Relaxed structures from a DFT study of an O vacancy near the interface of amorphous SiO2 on monolayer MoS2

They can include metastable forms and reference structures, such as a clean host or a free molecule. Learned potentials proposed many of the starting structures, and made any amorphous part.

A periodic cell (H8Mo16O86S32Si41), relaxed in r2SCAN+rVV10:
183
Lattice="12.6898 0 0 0 10.9897 0 0 0 22.2049" pbc="T T T"
S 0.828 0.024 1.52
S 3.997 0.026 1.515
S 7.171 0.024 1.512
S 10.348 0.018 1.511
S 2.415 2.778 1.513
S 5.591 2.772 1.512
S 8.764 2.766 1.51
S 11.936 2.772 1.509
S 0.834 5.526 1.517
S 4.001 5.517 1.52
S 7.175 5.511 1.516
S 10.354 5.518 1.515
S 5.589 8.265 1.517
S 8.766 8.273 1.515
S 11.928 8.262 1.526
S 2.426 8.265 1.552
Mo 0.833 1.857 3.07
Mo 4.003 1.86 3.066
Mo 7.177 1.855 3.069
Mo 10.35 1.852 3.067
Mo 2.417 4.604 3.078
Mo 5.588 4.6 3.073
Mo 8.768 4.596 3.068
Mo 11.936 4.606 3.067
Mo 0.826 7.349 3.084
Mo 4.01 7.342 3.081
Mo 7.185 7.348 3.064
Mo 10.344 7.348 3.075
Mo 2.417 10.108 3.084
Mo 5.586 10.103 3.072
Mo 8.757 10.095 3.069
Mo 11.932 10.096 3.076
S 0.825 0.032 4.637
S 4.003 0.04 4.627
S 7.172 0.026 4.629
S 10.335 0.017 4.614
S 2.418 2.77 4.63
S 5.59 2.769 4.628
S 8.767 2.766 4.628
S 11.937 2.78 4.609
S 0.825 5.516 4.638
S 4.006 5.512 4.637
S 7.181 5.515 4.624
S 10.346 5.513 4.625
S 2.419 8.269 4.638
S 5.603 8.26 4.615
S 8.756 8.264 4.629
S 11.927 8.265 4.639
H 4.888 8.776 6.839
O 11.18 1.361 7.122
H 11.849 6.705 7.229
O 4.641 9.551 7.354
H 10.822 0.549 7.496
O 11.01 3.964 7.664
H 10.274 8.359 7.701
O 9.738 9.169 7.749
O 11.062 6.646 7.782
O 0.67 2.739 7.915
Si 11.729 2.566 8.042
O 7.231 9.864 7.998
Si 5.69 10.097 8.453
Si 10.866 5.262 8.633
O 5.322 0.66 8.696
Si 8.455 9.089 8.731
O 3.136 2.147 8.859
O 8.059 7.563 9.092
Si 1.583 2.336 9.207
O 9.368 5.304 9.23
O 5.546 3.138 9.433
Si 4.599 1.841 9.507
O 6.649 5.42 9.477
O 11.424 2.247 9.622
O 0.955 0.919 9.763
O 12.026 5.133 9.752
Si 8.072 6.118 9.783
O 5.569 9.302 9.854
O 8.763 9.82 10.137
O 4.084 5.133 10.247
Si 5.571 4.515 10.271
O 1.346 3.468 10.364
O 1.678 6.064 10.434
O 11.224 10.748 10.409
Si 12.172 1.07 10.455
Si 0.613 4.875 10.701
O 3.724 7.651 10.687
Si 3.168 6.196 11.034
O 9.146 1.233 11.131
O 4.445 1.557 11.094
Si 4.564 8.95 11.051
Si 9.728 10.7 11.051
O 3.501 10.148 11.283
O 8.152 6.083 11.402
O 5.902 4.369 11.859
O 12.463 1.474 11.999
O 10.596 5.983 11.989
Si 3.78 0.513 12.128
O 9.175 3.667 12.176
O 0.214 4.991 12.286
O 7.011 2.14 12.399
Si 8.635 2.149 12.368
Si 9.18 5.291 12.358
O 5.478 8.747 12.379
O 0.775 10.08 12.502
O 3.158 5.964 12.649
O 9.768 10.098 12.562
O 2.396 1.151 12.656
O 12.569 7.611 12.742
Si 0.87 0.672 12.88
Si 11.921 6.138 12.901
Si 6.09 3.3 13.051
O 4.802 0.094 13.321
Si 0.73 8.776 13.454
Si 5.811 9.829 13.546
O 7.334 10.339 13.513
O 9.093 1.347 13.722
O 4.687 2.788 13.691
O 2.251 8.234 13.684
Si 8.883 10.713 13.79
O 8.903 5.6 13.909
Si 2.812 6.745 14.024
O 6.91 3.905 14.323
O 0.482 0.882 14.426
O 11.441 6.008 14.448
O 1.628 6.021 14.892
O 4.173 6.842 14.912
O 0.092 9.282 14.873
O 5.57 9.115 14.965
Si 9.934 6.053 15.064
Si 4.09 2.853 15.204
O 2.846 3.851 15.208
O 9.376 10.103 15.184
O 9.349 7.487 15.526
Si 0.304 10.737 15.568
O 3.591 1.405 15.712
Si 4.847 7.973 15.849
Si 6.797 3.677 15.925
Si 1.831 4.829 15.979
O 5.222 3.427 16.224
O 9.952 5.009 16.297
Si 9.27 8.915 16.27
O 7.633 2.358 16.395
O 1.658 10.712 16.444
O 11.78 0.226 16.477
O 0.535 3.953 16.453
O 3.69 8.696 16.722
O 7.394 4.921 16.785
Si 2.703 0.849 16.943
O 5.955 7.403 16.905
O 7.886 9.146 17.108
O 10.551 8.933 17.236
O 2.473 5.449 17.34
Si 8.872 4.923 17.501
O 9.632 1.121 17.585
O 1.918 2.06 17.666
Si 11.191 0.839 17.843
Si 8.39 2.11 17.821
Si 0.639 3.057 17.83
O 3.673 0.098 17.991
Si 6.697 8.415 17.96
Si 3.881 9.485 18.129
O 12.003 2.207 18.179
O 8.981 3.54 18.331
O 9.179 6.169 18.454
O 5.47 9.341 18.537
O 0.008 8.514 18.696
Si 11.183 9.096 18.713
H 6.804 0.814 18.769
Si 2.138 5.258 18.933
O 7.37 1.569 18.951
O 1 4.086 19.029
O 11.296 10.7 19.014
O 2.746 8.905 19.12
O 7.431 7.826 19.275
H 3.972 4.109 19.505
O 1.572 6.613 19.571
Si 8.912 7.238 19.64
Si 1.341 8.21 19.585
O 10.134 8.318 19.691
O 3.476 4.889 19.762
O 0.951 8.769 21.046
O 8.882 6.557 21.097
H 8.098 6.073 21.375
H 1.613 8.707 21.746

A periodic cell (H16Mo32O171S64Si82, charge +2), relaxed in HSE06+D3(BJ):
365
Lattice="12.6898 10.9897 0 -12.6898 10.9897 0 0 0 22.2049" pbc="T T T"
S -0.814 2.933 1.398
S 2.359 2.935 1.412
S -5.592 5.672 1.443
S -2.394 5.679 1.438
S 0.766 5.682 1.424
S 3.94 5.673 1.431
S -7.158 8.424 1.435
S -0.832 8.428 1.439
S 5.519 8.417 1.424
S 8.693 8.416 1.416
S -3.988 8.453 1.45
S -11.918 11.162 1.403
S -8.746 11.172 1.419
S -5.576 11.177 1.44
S -2.413 11.174 1.443
S 0.748 11.176 1.424
S 3.923 11.175 1.403
S 7.098 11.168 1.401
S 10.278 11.158 1.398
S -7.156 13.921 1.432
S -3.992 13.92 1.44
S -0.829 13.925 1.428
S 2.337 13.93 1.414
S 5.519 13.926 1.409
S 8.69 13.923 1.399
S -5.586 16.653 1.448
S -2.4 16.658 1.442
S 0.761 16.668 1.426
S 3.934 16.664 1.426
S -0.83 19.395 1.42
S 2.356 8.416 1.46
S 2.367 19.403 1.457
Mo 0.769 2.005 2.936
Mo 8.68 10.247 2.94
Mo 5.512 10.263 2.944
Mo 3.931 13.01 2.938
Mo 7.107 13 2.94
Mo 10.28 13.003 2.924
Mo -0.816 21.236 2.937
Mo -3.995 4.749 2.956
Mo -0.81 4.753 2.957
Mo 2.35 4.76 2.961
Mo -5.567 7.509 2.969
Mo -2.41 7.518 2.972
Mo 0.755 7.505 2.974
Mo 3.94 7.5 2.971
Mo 7.112 7.51 2.96
Mo -10.336 10.262 2.958
Mo -7.168 10.262 2.968
Mo -3.999 10.261 2.987
Mo -0.823 10.258 2.976
Mo 2.343 10.268 2.956
Mo -8.752 13.005 2.954
Mo -5.579 13.006 2.978
Mo -2.407 13.009 2.976
Mo 0.762 13.007 2.96
Mo -7.172 15.746 2.976
Mo -3.989 15.749 2.979
Mo 5.515 15.745 2.964
Mo -0.819 15.756 2.97
Mo 2.348 15.753 2.964
Mo -2.414 18.497 2.965
Mo 0.758 18.495 2.966
Mo 3.944 18.485 2.971
S 10.275 11.166 4.442
S -0.816 2.904 4.46
S 2.345 2.921 4.486
S -5.578 5.665 4.497
S -2.407 5.666 4.477
S 0.766 5.668 4.504
S 3.931 5.671 4.509
S -7.159 8.415 4.487
S -3.995 8.424 4.518
S -0.823 8.427 4.513
S 2.349 8.433 4.501
S 5.524 8.432 4.487
S 8.687 8.43 4.492
S -11.929 11.171 4.481
S -8.763 11.185 4.491
S -5.59 11.177 4.518
S -2.411 11.174 4.509
S 0.769 11.18 4.503
S 3.924 11.195 4.469
S 7.101 11.172 4.479
S -7.175 13.915 4.51
S -3.991 13.921 4.518
S -0.812 13.933 4.493
S 2.353 13.917 4.493
S 5.52 13.906 4.486
S 8.698 13.902 4.478
S -5.581 16.671 4.507
S -2.406 16.671 4.511
S 0.765 16.669 4.508
S 3.935 16.656 4.507
S -0.826 19.42 4.495
S 2.351 19.417 4.499
H 10.832 11.61 6.446
H -1.741 6.212 6.484
H -7.512 9.3 6.492
H 4.914 9.48 6.514
H -1.946 11.919 7.044
O -7.658 10.008 7.128
O -1.075 12.313 7.092
O 4.748 10.179 7.153
O 11.084 11.84 7.349
O -1.453 3.568 7.439
O -1.491 6.257 7.422
H -0.627 17.667 7.427
O 0.786 2.124 7.637
H -2.218 8.207 7.744
O 9.59 8.861 7.66
H -2.5 19.091 7.704
O -2.842 8.933 7.835
O -1.519 14.896 7.771
Si -0.854 2.131 7.889
O -1.457 17.57 7.899
O 7.184 9.758 8.109
Si -0.735 13.518 8.098
O 0.895 13.708 8.069
Si -1.738 4.91 8.268
O -5.332 9.47 8.292
Si -6.85 9.975 8.511
Si 5.676 10.207 8.461
O -9.374 12.612 8.707
Si -1.687 16.19 8.738
Si 8.433 8.967 8.763
Si 1.749 1.831 8.906
Si -4.011 8.799 8.935
O -3.168 4.868 8.977
O -6.992 11.481 9.128
O 5.576 11.697 9.091
O 3.326 13.102 9.157
O 8.009 7.5 9.308
O -3.206 16.283 9.288
O -0.543 4.988 9.443
O -4.159 7.257 9.413
Si 1.743 13.239 9.38
O -7.281 14.1 9.391
O -1.023 2.087 9.526
O 5.136 9.127 9.547
O -5.926 16.233 9.519
O -7.507 8.938 9.559
Si -7.978 12.663 9.578
O -1.141 13.123 9.638
O 1.621 3.274 9.796
O -11.616 11.623 9.761
Si 4.781 12.869 9.85
Si 0.876 4.628 9.946
O 1.088 11.808 9.858
O 5.653 14.22 9.859
O -0.544 16.034 9.873
Si -4.543 17.004 9.871
Si -4.013 5.788 10.025
O 8.855 9.817 10.067
O -5.483 5.222 10.263
O 4.17 5.25 10.259
O -3.713 9.61 10.289
Si -7.095 15.435 10.273
Si -0.391 0.906 10.449
O -1.337 10.673 10.534
O 11.295 10.653 10.544
Si -0.397 11.982 10.512
O 4.528 16.478 10.504
O 1.892 16.796 10.459
O 1.402 14.295 10.572
O 1.645 5.782 10.653
Si 5.822 15.556 10.749
Si 0.727 15.742 10.82
O 3.398 7.688 10.857
Si 4.4 8.953 10.943
Si -8.236 8.936 10.978
O 3.396 18.748 11.035
Si 3.189 6.148 11.128
Si 9.767 10.592 11.1
O -9.118 10.266 11.203
Si -2.828 10.594 11.161
O -3.528 12.067 11.19
O -8.31 12.656 11.169
Si 3.259 17.174 11.212
O 3.476 10.217 11.31
O 9.211 12.115 11.315
O -3.12 5.705 11.389
O 4.606 12.533 11.426
O -4.487 16.906 11.488
O -0.038 1.439 11.938
O -6.85 15.256 11.867
O 5.497 8.729 12.12
O -7.113 8.822 12.148
O -0.142 12.417 12.061
O -2.036 16.834 12.074
Si -8.862 11.52 12.181
O -3.452 14.509 12.158
Si 3.826 11.445 12.311
Si -4.042 13.026 12.391
O -5.67 13.075 12.419
O 5.887 15.382 12.356
O 0.317 15.946 12.386
Si -3.437 16.115 12.413
O 9.719 9.858 12.55
O -2.936 3.332 12.626
Si 8.863 12.968 12.649
O 0.83 20.983 12.577
Si -2.633 4.902 12.694
O 3.154 5.86 12.73
O -2.77 10.049 12.694
O 0.847 10.06 12.65
O 7.292 13.309 12.733
O -10.241 12.058 12.816
O 2.459 12.106 12.847
O 3.151 16.83 12.796
O -0.987 5.11 12.94
Si -11.772 11.574 12.935
O -0.147 18.53 12.853
Si 0.919 11.666 13.005
Si -0.729 17.029 12.996
O -0.062 7.55 13.104
Si -6.615 14.211 13.071
O -7.811 11.041 13.316
Si -6.804 9.767 13.427
O -5.282 10.26 13.424
Si 5.791 9.575 13.479
O 7.295 10.121 13.54
O 4.75 10.821 13.49
Si 6.273 14.312 13.484
Si 0.738 19.681 13.54
Si 0.788 8.827 13.65
O -8.043 13.749 13.721
O 2.268 8.149 13.838
Si 8.864 10.405 13.821
Si -3.771 10.649 13.83
O -3.605 12.271 13.773
O 2.23 19.108 13.807
Si -0.355 6.215 13.931
O 9.17 12.002 13.913
O -3.332 5.589 13.967
O -3.71 16.331 13.976
Si 2.736 6.639 14.062
O 4.942 13.603 14.088
Si 2.802 17.63 14.155
O -5.825 14.818 14.35
O 0.381 0.826 14.428
O 0.485 11.875 14.534
O -1.207 16.833 14.537
O 1.229 5.793 14.612
O 5.542 8.576 14.716
O -7.04 8.946 14.781
O 7.002 14.979 14.778
O 0.094 20.22 14.935
O 1.646 16.91 15.048
O 4.172 17.758 15.013
O 0.192 9.311 15.063
O 2.77 3.915 15.156
O -1.236 6.451 15.232
O 3.865 6.596 15.183
O 9.332 9.734 15.178
O -3.384 10.032 15.246
Si -8.659 13.876 15.215
Si -2.709 16.787 15.15
O 2.923 14.781 15.349
Si -2.841 6.132 15.402
Si 4.16 13.787 15.497
O -3.358 18.173 15.646
Si 0.228 21.688 15.595
Si 0.3 10.797 15.72
O -3.7 7.44 15.752
Si -7.8 7.968 15.807
O -9.195 12.467 15.764
Si 1.587 4.656 15.922
Si 4.755 7.801 15.877
O 3.616 12.367 16.014
Si -5.953 14.634 15.956
Si 1.873 15.724 16.129
O -7.556 14.498 16.223
Si 9.21 8.628 16.326
O 0.38 3.683 16.35
Si -3.595 8.934 16.391
Si 6.763 14.662 16.356
O -2.716 15.744 16.385
O -2.9 4.977 16.51
O -11.124 10.774 16.493
O 11.657 11.102 16.474
O -0.989 11.211 16.537
O -5.22 13.282 16.479
O -8.91 8.832 16.605
O 3.752 8.818 16.625
O 5.185 14.427 16.583
O 0.587 14.823 16.569
O 1.596 10.793 16.661
O 7.553 13.304 16.767
O -5.292 15.864 16.774
O -6.733 7.433 16.914
O 5.794 7.226 16.977
Si -10.042 11.851 16.996
O 7.797 8.879 17.102
O 2.011 5.547 17.178
O -4.947 9.303 17.212
Si 2.687 11.838 17.218
O -5.358 4.857 17.305
O -2.292 8.883 17.32
O -2.219 19.746 17.299
Si -3.845 15.788 17.55
O 2.469 16.344 17.507
O -3.129 12.117 17.595
O 9.559 11.959 17.731
O 1.894 2.081 17.751
Si 0.509 2.922 17.838
Si -3.816 4.837 17.844
Si 11.118 11.641 17.89
Si -1.584 11.834 17.9
Si -4.427 13.014 17.886
Si 6.614 8.216 18.005
Si -6.062 8.425 18.022
O -9.061 11.082 18.009
O 1.925 13.04 17.969
Si 0.61 14.012 17.995
Si 3.863 9.4 18.146
Si -8.852 9.472 18.09
Si 8.412 13.01 18.117
O -0.739 2.01 18.219
O 3.625 10.996 18.221
O -0.732 13.162 18.265
O -3.883 14.443 18.435
O -3.508 17.046 18.471
O -3.577 3.42 18.57
O 5.426 9.183 18.586
O -7.313 9.282 18.63
O -0.087 8.539 18.676
O -0.071 19.283 18.723
Si 1.86 5.27 18.813
O -3.408 6.05 18.788
Si -1.605 9.099 18.768
H -5.954 11.633 18.809
Si -1.567 19.896 18.762
O 0.749 4.085 18.924
O -10.04 8.823 18.948
O 2.692 8.68 18.983
O 11.283 10.508 19.035
O -5.399 12.388 19.005
O -1.507 10.698 19.058
Si 2.101 16.18 19.096
H 3.724 4.064 19.189
O 0.884 15.088 19.166
O 7.359 7.628 19.307
O -5.26 7.772 19.252
H 6.943 11.731 19.25
O 7.49 12.51 19.34
O 3.29 4.88 19.436
Si 1.243 8.183 19.539
O 1.335 6.568 19.562
Si 1.307 19.138 19.579
H 3.836 14.91 19.714
O 1.617 17.566 19.73
Si -3.833 18.069 19.68
Si -3.811 7.253 19.789
O -2.601 8.339 19.803
O -2.632 19.168 19.755
O 3.395 15.726 19.946
O 0.958 8.83 20.976
O 0.966 19.862 20.971
O -3.883 17.36 21.113
O -3.968 6.722 21.288
H -4.7 16.964 21.424
H -4.77 6.262 21.548
H 1.62 8.744 21.671
H 1.625 19.83 21.672

A periodic cell (H16Mo32O171S64Si82, charge +1, net moment 1 μB), relaxed in HSE06+D3(BJ):
365
Lattice="12.6898 10.9897 0 -12.6898 10.9897 0 0 0 22.2049" pbc="T T T"
S 7.005 11.093 1.44
S 10.191 11.081 1.435
S 8.605 13.844 1.449
S -0.907 2.855 1.456
S 2.266 2.858 1.473
S -5.671 5.603 1.487
S -2.486 5.603 1.491
S 0.672 5.602 1.488
S 3.845 5.59 1.486
S -7.249 8.348 1.495
S -0.925 8.344 1.501
S 2.262 8.333 1.515
S 5.426 8.334 1.47
S 8.605 8.33 1.457
S -4.076 8.374 1.518
S -12.011 11.089 1.461
S -8.838 11.094 1.481
S -5.666 11.093 1.503
S -2.505 11.089 1.504
S 0.655 11.092 1.479
S 3.831 11.096 1.451
S -7.249 13.838 1.489
S -4.083 13.834 1.494
S -0.919 13.841 1.479
S 2.247 13.851 1.464
S 5.43 13.85 1.454
S -5.672 16.572 1.489
S -2.49 16.575 1.489
S 0.673 16.591 1.477
S 3.844 16.59 1.478
S -0.917 19.319 1.469
S 2.278 19.327 1.516
Mo 0.675 1.929 2.995
Mo -4.08 4.672 3.006
Mo -0.913 4.676 3.016
Mo 2.259 4.68 3.023
Mo -5.658 7.431 3.029
Mo -2.502 7.428 3.04
Mo 0.664 7.427 3.033
Mo 3.85 7.42 3.023
Mo 7.024 7.429 3.004
Mo -10.431 10.185 3.016
Mo -7.261 10.184 3.031
Mo -0.913 10.177 3.037
Mo 2.254 10.188 3.007
Mo 5.423 10.184 2.987
Mo 8.594 10.168 2.97
Mo -8.845 12.927 3.014
Mo -5.67 12.926 3.036
Mo -2.497 12.928 3.031
Mo 0.673 12.926 3.011
Mo 3.842 12.931 2.986
Mo 7.018 12.922 2.983
Mo 10.187 12.913 2.978
Mo -7.261 15.667 3.026
Mo -4.079 15.668 3.026
Mo -0.909 15.676 3.017
Mo 2.259 15.674 3.015
Mo 5.429 15.668 3.009
Mo -2.503 18.416 3.009
Mo 0.668 18.417 3.018
Mo 3.854 18.407 3.029
Mo -0.917 21.161 2.988
Mo -4.089 10.181 3.054
S -0.918 2.827 4.512
S 2.252 2.842 4.547
S -5.665 5.581 4.548
S -7.252 8.334 4.549
S 5.439 8.354 4.531
S 8.6 8.356 4.533
S -12.031 11.092 4.537
S 3.84 11.114 4.517
S 7.018 11.092 4.516
S 10.166 11.074 4.495
S 2.267 13.837 4.542
S 5.434 13.828 4.53
S 8.608 13.819 4.528
S -0.9 13.856 4.54
S -0.922 19.343 4.544
S -2.507 5.575 4.554
S 0.666 5.589 4.564
S 3.845 5.593 4.563
S -4.087 8.339 4.583
S -0.914 8.344 4.575
S 2.263 8.355 4.555
S -8.86 11.108 4.552
S -5.682 11.1 4.58
S -2.498 11.098 4.572
S 0.685 11.1 4.557
S -7.265 13.84 4.565
S -4.08 13.844 4.571
S -5.668 16.594 4.553
S -2.496 16.592 4.557
S 0.674 16.59 4.559
S 3.849 16.573 4.557
S 2.257 19.339 4.556
H -7.569 9.248 6.567
H 4.967 9.422 6.567
H -0.573 6.379 6.934
O 11.083 12.073 7.032
H -1.918 11.882 7.101
O -1.046 12.278 7.12
O -7.682 9.987 7.173
O 4.842 10.157 7.174
H -0.641 17.616 7.257
H 10.869 11.196 7.359
O -1.318 3.657 7.471
O -1.319 6.341 7.537
O 0.837 2.073 7.633
H -2.256 8.068 7.682
O -1.431 14.891 7.732
H -2.346 19.272 7.742
O -2.812 8.852 7.791
O 9.803 9.084 7.8
O -1.405 17.571 7.836
Si -0.788 2.182 7.86
O 0.955 13.674 8.037
O 7.296 9.794 8.118
Si -0.676 13.505 8.087
O -5.291 9.506 8.222
Si -1.548 4.97 8.384
Si -6.8 10.008 8.512
Si 5.776 10.21 8.478
O -9.331 12.584 8.702
Si -1.604 16.193 8.689
Si 8.534 9.015 8.802
Si 1.793 1.878 8.939
O -3.067 5.022 8.918
Si -3.985 8.82 8.89
O -6.927 11.523 9.099
O 5.657 11.707 9.083
O 3.384 13.076 9.123
O 8.162 7.487 9.178
O -3.114 16.258 9.261
Si 1.805 13.228 9.354
O -7.24 14.131 9.361
O -1.045 1.995 9.473
O -4.196 7.326 9.471
Si -7.94 12.693 9.55
O -5.826 16.233 9.459
O -0.503 4.9 9.616
O -7.379 8.981 9.615
O 5.272 9.135 9.582
O -1.073 13.151 9.639
O 1.681 3.26 9.792
O -11.575 11.61 9.754
Si 4.84 12.876 9.824
O 5.688 14.239 9.809
O -0.456 16.059 9.821
Si -4.451 17.006 9.805
O 1.142 11.813 9.861
Si -3.955 5.834 9.997
O -5.408 5.195 10.197
O 4.297 5.348 10.217
O -3.666 9.708 10.192
O 8.848 9.782 10.185
Si -7.028 15.476 10.223
Si -0.355 0.873 10.413
O 1.972 16.809 10.429
Si 0.79 4.441 10.47
O 1.724 5.777 10.54
O 11.325 10.605 10.513
Si -0.338 12.008 10.52
O 1.479 14.31 10.527
O 4.609 16.513 10.467
O -1.282 10.706 10.555
Si 5.891 15.57 10.698
O 3.436 7.728 10.82
Si 0.805 15.758 10.778
Si 4.463 8.952 10.942
Si 3.196 6.166 11.033
Si -8.177 8.967 10.996
O 3.458 18.774 11.001
Si -2.795 10.634 11.13
Si 9.829 10.583 11.145
O -9.071 10.29 11.199
O -3.466 12.119 11.173
O -8.237 12.678 11.153
Si 3.338 17.199 11.178
O 3.563 10.245 11.285
O 9.286 12.114 11.335
O -3.119 5.741 11.397
O 4.666 12.566 11.406
O -4.405 16.962 11.425
O -6.753 15.283 11.816
O -0.059 1.398 11.919
O -1.964 16.845 12.033
O 5.532 8.721 12.149
O -0.07 12.463 12.062
O -7.104 8.836 12.212
Si -8.829 11.562 12.157
O -3.413 14.549 12.152
Si 3.898 11.469 12.29
O 5.949 15.389 12.308
O 0.386 15.955 12.344
O -5.618 13.091 12.414
Si -3.992 13.06 12.38
Si -3.383 16.159 12.372
O -2.925 3.367 12.63
O 9.814 9.886 12.614
O 0.9 10.097 12.633
Si 8.908 12.988 12.647
O 0.899 20.989 12.558
Si -2.621 4.941 12.694
O 3.224 5.895 12.666
O -2.791 10.055 12.652
O 7.327 13.299 12.698
O -10.22 12.1 12.771
O 2.531 12.126 12.834
O 3.231 16.851 12.763
O -0.07 18.536 12.82
Si -11.742 11.588 12.899
O -0.993 5.152 12.967
Si 0.989 11.696 12.997
Si -6.56 14.25 13.03
Si -0.66 17.038 12.957
O -0.027 7.59 13.083
O -7.802 11.089 13.32
Si 6.32 14.319 13.439
Si 5.844 9.591 13.483
Si -6.802 9.816 13.463
O 7.357 10.12 13.535
O -5.278 10.304 13.461
O 4.823 10.854 13.474
Si 0.806 19.689 13.513
Si 0.843 8.852 13.62
O -7.99 13.803 13.684
O 2.319 8.175 13.8
Si -3.75 10.673 13.813
O -3.551 12.292 13.755
O 2.3 19.122 13.785
Si -0.323 6.257 13.914
Si 8.912 10.441 13.851
O 9.197 12.041 13.931
O -3.663 16.406 13.93
O -3.32 5.62 13.978
Si 2.795 6.659 13.988
O 4.985 13.622 14.052
Si 2.873 17.643 14.123
O -5.77 14.862 14.313
O 0.42 0.828 14.402
O 0.559 11.904 14.528
O -1.15 16.849 14.496
O 1.268 5.822 14.569
O 5.584 8.631 14.75
O 7.052 14.986 14.734
O -7.052 9.026 14.836
O 0.155 20.216 14.912
O 0.256 9.336 15.04
O 1.71 16.918 15.007
O 4.236 17.772 14.993
O 2.82 3.948 15.129
O 3.906 6.622 15.136
Si -2.654 16.832 15.108
O -1.197 6.515 15.22
O 9.358 9.799 15.229
O -3.34 10.053 15.226
Si -8.605 13.918 15.176
O 2.972 14.784 15.323
Si -2.796 6.172 15.395
Si 4.216 13.798 15.467
O -3.286 18.222 15.613
Si 0.295 21.687 15.566
Si 0.363 10.816 15.704
O -9.127 12.502 15.724
O -3.671 7.469 15.759
Si -7.776 7.983 15.822
Si 1.626 4.695 15.87
Si 4.777 7.813 15.867
Si -5.9 14.675 15.916
O 3.681 12.377 15.994
Si 1.929 15.738 16.095
O -7.502 14.537 16.19
O 0.431 3.707 16.311
Si 9.249 8.652 16.336
Si 6.821 14.677 16.313
O -2.669 15.788 16.342
Si -3.561 8.967 16.381
O -11.039 10.779 16.435
O -5.161 13.324 16.439
O -2.829 5.024 16.516
O 11.742 11.085 16.478
O -0.928 11.224 16.523
O 5.243 14.443 16.547
O 0.641 14.841 16.542
O -8.916 8.777 16.649
O 3.764 8.805 16.637
O 1.654 10.811 16.653
O 7.61 13.319 16.725
O -5.241 15.902 16.742
O -6.687 7.454 16.91
Si -9.975 11.87 16.945
O 5.814 7.225 16.97
O 2.041 5.588 17.131
O 7.829 8.866 17.109
O -4.913 9.341 17.204
Si 2.75 11.854 17.199
O -5.301 4.872 17.262
O -2.261 8.919 17.313
O -2.187 19.761 17.315
Si -3.792 15.828 17.512
O 2.526 16.365 17.468
O -3.069 12.157 17.555
O 1.945 2.088 17.701
O 9.626 11.983 17.68
Si 0.569 2.94 17.792
Si -3.768 4.859 17.827
Si -4.368 13.053 17.842
Si 11.18 11.656 17.87
Si -1.529 11.856 17.877
O 1.991 13.065 17.943
Si 6.637 8.206 18.001
Si -6.023 8.455 18.014
O -8.995 11.101 17.96
Si 0.672 14.032 17.969
Si 3.892 9.407 18.147
Si -8.825 9.491 18.099
Si 8.47 13.023 18.073
O -0.679 2.029 18.186
O 3.683 11.01 18.205
O -0.667 13.179 18.244
O -3.822 14.481 18.395
O -3.456 17.082 18.442
O -3.532 3.433 18.54
O 5.455 9.178 18.585
O -7.281 9.3 18.627
O -0.055 8.572 18.672
O -0.04 19.315 18.741
Si 1.909 5.302 18.761
O -3.39 6.057 18.803
Si -1.574 9.127 18.762
H -5.9 11.676 18.759
Si -1.539 19.923 18.777
O 0.819 4.098 18.883
O 2.716 8.722 19.007
O -10.02 8.907 18.997
O 11.311 10.539 19.038
O -1.477 10.728 19.045
O -5.34 12.425 18.961
H 3.824 4.159 19.07
O 0.946 15.113 19.136
Si 2.162 16.208 19.058
O -5.221 7.804 19.244
H 7.001 11.728 19.19
O 7.382 7.616 19.305
O 7.55 12.505 19.29
O 3.353 4.935 19.369
O 1.368 6.584 19.527
Si 1.268 8.198 19.541
Si 1.339 19.166 19.594
H 3.898 14.94 19.677
O 1.68 17.596 19.687
Si -3.801 18.078 19.671
Si -3.781 7.273 19.79
O -2.566 8.357 19.794
O -2.61 19.19 19.765
O 3.458 15.758 19.907
O 0.96 8.805 20.99
O 0.972 19.827 21.009
O -3.848 17.342 21.092
O -3.945 6.758 21.295
H -4.669 16.961 21.408
H -4.744 6.294 21.557
H 1.589 8.675 21.71
H 1.605 19.76 21.731
